Calculated properties

formula  case  method  remark  result
CH3C(CH2)CHC(CH3)CH2O(ads) → CH3C(CH)CHC(CH3)CH2O(ads) + H(ads) on the Ru(0001) surface  -  rev-vdW-DF2  this method missed its lab check  E_a from the adsorbed reactant 0.38 eV
the reaction MoO(acac)2(OH)* → MoO2(acac)2* + H* on Mo(110)  acac: acetylacetonate  optB88-vdW//rev-vdW-DF2  the same calculation in rev-vdW-DF2 missed its lab check; the program warned about an electronic state  E_a from the adsorbed reactant 1.16 eV
SiClF2* ⟶ SiClF* + F* dissociation on the mixed Ru/Si-terminated (110) facet of RuSi (CsCl type)  -  RPBE//rev-vdW-DF2  -  E_a from the adsorbed reactant 1.22 eV
elementary step SiCl2F* + * → SiClF* + Cl* on CoSi2(111) with Si termination  -  RPBE//rev-vdW-DF2  -  E_a from the adsorbed reactant 0.38 eV
CH3OH* → CH3O* + H* on Rh(111) precovered with 6.0 Cl/nm²  slab cell with a surface area of 1.01 nm²  r²SCAN+rVV10//rev-vdW-DF2  the same calculation in rev-vdW-DF2 missed its lab check on clean surfaces' barriers; the slab's lower magnetic state isn't used  E_a from the adsorbed reactant 1.17 eV; E_a of the reverse step, with the products adsorbed apart as the reference 0.68 eV; saddle-point energy with respect to the gaseous reactant 0.21 eV; E_TS(covered) − E_TS(clean), both relative to the gas phase 0.18 eV
fragmentation of Ir(111)-bound SiH2OC(CF3)(CHC(CF3)(O)) into SiH2 and hexafluoroacetylacetonate (hfac) adsorbates  hfac: hexafluoroacetylacetonate  rev-vdW-DF2  this method missed its lab check; a pose with a barely broken bond is lower; further bonds break past the saddle  E_a from the adsorbed reactant 0.63 eV
reaction Al(C2H5)2(EtCp)* → Al(C2H5)2* + (EtCp)* on Al/Co-terminated CoAl(110)  -  r²SCAN+rVV10//rev-vdW-DF2  the same calculation in rev-vdW-DF2 missed its lab check; the energy of spin polarization is rev-vdW-DF2's; the slab's lower magnetic state isn't used  E_a from the adsorbed reactant 0.69 eV; saddle-point energy with respect to the gaseous reactant -2.92 eV
the reaction TiCl3* → TiCl2* + Cl* on Si-terminated C49-TiSi2(021) (axes a < c < b)  -  optB88-vdW//rev-vdW-DF2  the same calculation in rev-vdW-DF2 missed its lab check; the surface itself rearranges  E_a from the adsorbed reactant 0.43 eV
reaction Mo((CH3)3CN)2(N(CH3)2)2* → Mo((CH3)3CN)(N(CH3)2)2* + (CH3)3CN* on Si-terminated tetragonal MoSi2(112)  -  rev-vdW-DF2  this method missed its lab check; only an estimate, as no saddle converged  E_a from the adsorbed reactant 1.72 eV; saddle-point energy with respect to the gaseous reactant -1.36 eV
reaction Al(iPr-amd)Cl* → AlCl* + iPr-amd* on Al-terminated θ-CuAl2(001)  iPr-amd: N,N'-diisopropylacetamidinate  optB88-vdW//rev-vdW-DF2  the same calculation in rev-vdW-DF2 missed its lab check  E_a from the adsorbed reactant 0.88 eV
Ti(NH3)I3* → TiI3* + NH3* on N/Ti-terminated TiN(100)  -  optB88-vdW//rev-vdW-DF2  the same calculation in rev-vdW-DF2 missed its lab check; the saddle has no imaginary mode on a rigid slab  E_a from the adsorbed reactant 0.41 eV
the reaction Mo(HI)(NH)I3* → Mo(NH)I3* + HI* on Mo/N-terminated β-Mo2N(001)  -  RPBE//rev-vdW-DF2  the program warned about an electronic state; only an estimate, as no saddle converged  E_a from the adsorbed reactant 0.04 eV